DFT results

amorphous indium gallium oxide with an atomic In:Ga ratio of 3:1, In atom (bonded to 5 O; 2.88 Å from the defect) at interstitial H (charge +1; as a hydroxyl; nearest metals In at 2.8 Å, Ga at 2.9 Å, In at 2.9 Å, In at 3.1 Å and In at 3.1 Å) | LAK on r²SCAN geometries (remark: such values missed their lab check, which had only other elements; a learned potential made the glass; includes a lasting rearrangement of the glass) | quadrupole coupling C_Q of ¹¹⁵In 196 MHz
Ge(110) with H termination away from the reaction site, reaction GeH2(g) → GeH2* (addition to dangling bonds; the Ge atom bridges the two sites) at two bonded surface atoms (bare Ge and bare Ge), 1.36 nm² cell | RPBE//r²SCAN+rVV10 (remark: not checked against measurements) | reaction energy (from the separated reactants to the product) -1.27 eV
amorphous indium gallium zinc oxide with an atomic ratio of In:Ga:Zn = 1:3:6, O atom (bonded to 2 Ga and 2 Zn; 3.34 Å from the defect) at an O vacancy holding one H (charge -1; as H on metal; the missing O was bonded to 1 Ga and 2 Zn; nearest metals Ga at 1.5 Å, Zn at 1.7 Å, Zn at 1.8 Å, Zn at 2.7 Å and Ga at 3.3 Å) | r2SCAN (remark: such values missed their lab check; a learned potential made the glass; metals trap two of the electrons, and in HSE06 such forms are almost never as stable as charge +1) | quadrupole coupling C_Q of ¹⁷O -3.14 MHz | field-gradient asymmetry η 0.71
a-InGaZnO₄ (cooling rate 3 K/ps), O atom (bonded to 2 Ga and 1 Zn at 1.81 to 1.95 Å), defect-free, quenched sample 4 | LAK on r²SCAN geometries (remark: such values missed their lab check; a learned potential made the glass) | quadrupole coupling C_Q of ¹⁷O 4.62 MHz
layered hexagonal (held flat) AlN with Ca on 18.8% of the cation sites and compensating vacancies on 6.25% of the N sites, stress-free, one quasi-random Al39Ca9N45 cell | HSE06 on r²SCAN+rVV10 geometries (remark: this method missed its lab check) | computed band gap (counting any defect levels) 1.63 eV
adlayer of Cp on Si-terminated TiSi(210) (axes b < c < a), 1.95 nm² cell | rev-vdW-DF2 (remark: not checked against measurements; a forced packing, past saturation) | mean formation energy per adsorbate (4.6 per nm², against CH4(g) and H2(g)) 5.67 eV
aqueous oxidation of the Si-C bond of Si(OH)3-CH2SiH3 (a cluster model of SiC or SiCO) by HO2⁻, 3 further explicit waters, etchant at 1 mol/L, multistep oxidation | ωB97M-V/SMD//B3LYP-D4 (remark: this method missed its lab check; probably too high, as this functional overestimates saddles with a long O-O bond) | Gibbs energy barrier at 25 °C (largest rise from the reactants or any minimum reached first) 125.3 kJ/mol | log10 of the Eyring rate per bond in s⁻¹ (25 °C, 1 mol/L of etchant) -9.2 | log10 of the second-order Eyring rate constant per bond in L mol⁻¹ s⁻¹ (25 °C, dilute limit) -7.3
gas-phase dissociative ionization e⁻ + TiCpCl2 → TiCl2 + Cp⁺ + 2 e⁻ | ωB97M-V//ωB97X-D3(BJ) (remark: not checked against measurements; unsure, as CCSD(T) disagrees) | thermochemical threshold energy at 0 K 12.26 eV
gas-phase dissociation GaMe(NMe2)2⁻ → GaMe(NMe2) + NMe2⁻ | ωB97M-V//ωB97X-D3(BJ) (remark: not checked against measurements; the ion is at best metastable) | dissociation energy at 0 K 2.61 eV
amorphous gallium zinc oxide with an atomic Ga:Zn ratio of 1:5, O atom (bonded to 4 Zn; 2.79 Å from the defect) at an O vacancy holding two H (charge 0; as two H on metals; the missing O was bonded to 2 Ga and 1 Zn; nearest metals Ga at 1.7 Å, Zn at 1.9 Å, Ga at 2.9 Å, Zn at 3.4 Å and Zn at 3.6 Å) | LAK on r²SCAN geometries (remark: such values missed their lab check; a learned potential made the glass; includes a lasting rearrangement of the glass) | quadrupole coupling C_Q of ¹⁷O -1.41 MHz
zinc-blende BN, Mo_B defect | DD-RSH-CAM (remark: less sure for a partly filled d or f shell) | transition level above valence band (+2/+1) 0.84 eV | transition level below conduction band (+2/+1) 5.70 eV | transition level above valence band (+1/0) 4.21 eV | transition level below conduction band (+1/0) 2.34 eV | transition level above valence band (0/-1) 5.82 eV | transition level below conduction band (0/-1) 0.72 eV
β-Si₃N₄(0001) termination carrying 6.0 NH₂ + 6.0 NH per nm², surface N atom (bonded to 2 Si, and to Hf of the adsorbate; 1.5 Å below the adsorbate-free surface's top heavy atom) beside the adsorbed product of the step Hf-N-H* + TaCl5 → Hf-N-TaCl4* + HCl (earlier: HfCl4 binds at N-H and loses Cl as HCl, then NH3 replaces the grafted group's Cl with NH2, releasing HCl (three times)), coverage 0.67 per nm² | HSE06 ΔSCF on r²SCAN+rVV10 geometries (remark: its lab check passed, but had no case like this; the product may have lower forms) | core-level N 1s binding energy (from the vacuum level of the adsorbate-free surface, calibrated to one measured line) 399.75 eV | core-level N 1s binding-energy shift (relative to the substrate's own line) -0.69 eV
OH⁻ formation from gaseous Rh(OH)₃ by electron-induced ion-pair dissociation, leaving Rh(OH)₂⁺ | B2GP-PLYP-D3(BJ)//ωB97X-D3(BJ) (remark: not checked against measurements; a ground state's spin is unsure) | thermochemical threshold energy at 0 K 10.14 eV
CH₃NH(ads) → CH₃N(ads) + H(ads) on RhAl(110) with mixed Al/Rh termination | harmonic transition-state theory on r²SCAN+rVV10//rev-vdW-DF2 (remark: the same calculation in rev-vdW-DF2 missed its lab check on barriers) | log10 of the forward rate constant in s⁻¹ (200 °C) 5.8 | log10 of the forward rate constant in s⁻¹ (300 °C) 7.1 | log10 of the forward rate constant in s⁻¹ (400 °C) 8.1 | log10 of the backward rate constant in s⁻¹ (300 °C, per site at unit coverages) 3.2
the reaction Pt(CH3)* + H* → Pt* + CH4* on Pt(111) | rev-vdW-DF2 (remark: this method puts whole depositions too far uphill) | reaction energy (each species adsorbed separately) 0.35 eV
Li₂PtIn (F4̄3m) | PBEsol + Boltzmann transport with electron-phonon scattering (remark: the same calculation in r2SCAN missed its lab check) | phonon-limited resistivity at 295 K 8.68 μΩ cm | electron mean free path at 295 K, as ρλ over the phonon-limited resistivity 10.7 nm
model 3 of a 4H-SiC slab with SiO₂-covered polar surfaces, C atom (bonded to 3 Si at 1.96 to 1.97 Å; 0.0 Å from the defect's centre; 0.4 Å into the amorphous SiO2 from the interface at the Si face (0001) of 4H-SiC) at a C dangling bond (backed by three Si, a C adatom on the hollow site) (charge 0; spin moment 1 μB; 0.4 Å into the amorphous SiO2 from the interface at the Si face (0001) of 4H-SiC) in a stack | HSE06 (remark: one small model of the interface) | intrinsic-atomic-orbital (IAO) charge of C (ground state) -0.66 e
single Re atom on suspended single-layer 1H-TaS₂ with one V_S in the top face | RPBE on rev-vdW-DF2 geometries (remark: the same calculation in r2SCAN+rVV10 missed its lab check) | energy relative to an adatom on the pristine sheet (at its deepest site) 0.58 eV | energy relative to an adatom on the pristine sheet (at the transition state for passing through) 2.76 eV
TiCuGe (Pnma), r2SCAN structure, axes b < a < c | LAK + Boltzmann transport with a constant relaxation time (remark: the same calculation in r2SCAN missed its lab check on Hall coefficients for a constant mean free path) | ordinary weak-field Hall coefficient at 295 K (negative if electron-like) (field along a) 0.869 ×10⁻¹⁰ m³/C | ordinary weak-field Hall coefficient at 295 K (negative if electron-like) (field along b) 5.52 ×10⁻¹⁰ m³/C | ordinary weak-field Hall coefficient at 295 K (negative if electron-like) (field along c) 4.32 ×10⁻¹⁰ m³/C | ordinary weak-field Hall coefficient at 295 K (negative if electron-like) (averaged over directions) 3.57 ×10⁻¹⁰ m³/C
stack of SiO2 on Si(001) under 1.5% biaxial tension, interface 1 | r2SCAN (remark: one small model of the interface; the same calculation in HSE06 missed its lab check) | valence band offset (VBM of Si less that of amorphous SiO2) 2.94 eV | conduction band offset (CBM of amorphous SiO2 less that of Si) 2.92 eV
LiRh2Si2 (P4/mbm), r2SCAN structure | LAK | product ρλ of resistivity and mean free path (constant mean free path, along a) 19.9 ×10⁻¹⁶ Ω m² | product ρλ of resistivity and mean free path (constant mean free path, along c) 17.4 ×10⁻¹⁶ Ω m² | product ρλ of resistivity and mean free path (constant mean free path, from the conductivity's mean over directions) 19.0 ×10⁻¹⁶ Ω m²
amorphous In-Zn oxide (In:Zn = 1:5), O atom (bonded to 1 In and 3 Zn; 3.15 Å from the defect) at interstitial H (charge -1; as a hydroxyl; nearest metals Zn at 2.4 Å, Zn at 2.5 Å, Zn at 2.5 Å, Zn at 2.5 Å and Zn at 2.6 Å) | LAK on r²SCAN geometries (remark: such values missed their lab check; a learned potential made the glass; it may ionize in a larger cell; metals trap two of the electrons, and in HSE06 such forms are almost never as stable as charge +1) | quadrupole coupling C_Q of ¹⁷O -1.74 MHz
SiO₂(101) (α-cristobalite, 4.9 single silanols/nm²), reaction O-H* + SiMeCl3 → O-SiMeCl2* + HCl (first ligand exchange), 1.63 nm² cell | HSE06-D3(BJ)//r²SCAN+rVV10 (remark: not checked against measurements) | adsorption energy before reaction (negative if bound) -0.59 eV | reaction energy (from the separated reactants to the separated products) -0.52 eV | reaction energy (from the separated reactants to the separated products, at the best site found) -0.64 eV | reaction energy (from the separated reactants to the adsorbed products, before desorption) -1.00 eV | desorption energy of the gaseous product 0.48 eV
gaseous La(OMe)3, name: trimethoxolanthanum | ωB97M-V//ωB97X-D3(BJ) (remark: not checked against measurements) | vertical ionization energy 9.25 eV | adiabatic ionization energy 8.27 eV | vertical electron affinity 0.22 eV | adiabatic electron affinity 0.30 eV | anion vertical detachment energy 0.45 eV
bare monoclinic WO3(001), ordered monolayer of the phosphonic acid C6H7O3P (R-PO(OH)2 → RPO3H* + H*, R = phenyl, H* on a surface anion), 3.69 molecules per nm², 2 per cell | rev-vdW-DF2 (remark: protons moved, so the layer isn't quite the equation's product) | mean number of bonds to the surface 1 per molecule | mean bond length from the molecule's O to the surface's W 2.21 Å
an In dangling bond (backed by two P and one O) near the interface of Al2O3 on In-terminated InP(001), 0.3 Å into the InP from interface 2, the lower cation-terminated (001) face of InP against Al2O3, Fermi level at the VBM of InP, against H2 molecules | HISS (remark: one site in one model; not checked against measurements) | formation energy from the H-passivated site (charge 0) 0.51 eV | formation energy from the H-passivated site (charge -1) 2.43 eV
free-standing Hf₀.₅Zr₀.₅O₂ slab (parent phase: polar orthorhombic Pca21, orientation: (001), cation layers: 6), polar axis c, Hf and Zr in alternate planes, with 1 H2O taken up on each face and 1 × (H⁺ taken off on the positive face and H⁺ added on the negative face) per 26 Å² cell | one-shot HSE06 on r²SCAN+rVV10 orbitals and geometries (remark: this method missed its lab check; sensitive to the arrangement of H; the k-mesh can miss a band edge) | ionisation energy (from the bulk band edge, polarization's positive face) 7.61 eV | ionisation energy (from the bulk band edge, polarization's negative face) 6.51 eV
amorphous Al2O3 with 7.2 OH per nm², O atom (bonded to H and C, and to Al of the surface) of intact adsorbed tBuOH, coverage 0.90 per nm² | r²SCAN ΔSCF on r²SCAN+rVV10 geometries (remark: one small patch, and a learned potential made the glass; the surface is metastable, as it has a lower form) | core-level O 1s binding energy (from the vacuum level of the adsorbate-free surface, calibrated to one measured line) 539.28 eV | core-level O 1s binding-energy shift (relative to the substrate's own line) 3.25 eV | initial-state part of the O 1s shift (relative to the substrate's own line) 2.53 eV | final-state (screening) part of the O 1s shift (relative to the substrate's own line) 0.72 eV
gas-phase dissociative ionization e⁻ + GeCl3(Me-amd) → GeCl3⁺ + Me-amd + 2 e⁻, Me-amd: N,N'-dimethylacetamidinato | PBE0-D3(BJ)//ωB97X-D3(BJ) (remark: not checked against measurements) | thermochemical threshold energy at 0 K 11.75 eV
the reaction cyclo[CH2CH2CH2CHCH]* → cyclo[CH2CH2CHCHCH]* + H* on Mo/Si-terminated tetragonal MoSi2(110) | harmonic transition-state theory on r²SCAN+rVV10//rev-vdW-DF2 (remark: the same calculation in rev-vdW-DF2 missed its lab check on barriers) | log10 of the forward rate constant in s⁻¹ (200 °C) 7.1 | log10 of the forward rate constant in s⁻¹ (300 °C) 8.1 | log10 of the forward rate constant in s⁻¹ (400 °C) 8.8 | log10 of the backward rate constant in s⁻¹ (300 °C, per site at unit coverages) 8.6 | log10 of the reaction probability per collision from the gas (300 °C) 0.0
N-substituted Cu(111) (one host atom replaced in the top layer), N relaxes off the site | r²SCAN+rVV10 on rescaled rev-vdW-DF2 geometries (remark: the same calculation in rev-vdW-DF2 missed its lab check on pure metals) | substitution energy (N taken from gaseous NH3 minus 3/2 H2, Cu returned to solid Cu) 2.95 eV | segregation energy (from the like site 4.1 Å deep, negative if this site is favored) -0.74 eV
Nb₃AsTe₃ (P6₃/m), r2SCAN structure | r2SCAN | ballistic conductance per area (across the (0001) plane) 0.208 ×10¹⁵ S/m² | ballistic conductance per area (across the (10-10) plane) 0.110 ×10¹⁵ S/m² | ballistic conductance per area (across the (11-20) plane) 0.109 ×10¹⁵ S/m² | ballistic conductance per area (across the (10-11) plane) 0.197 ×10¹⁵ S/m²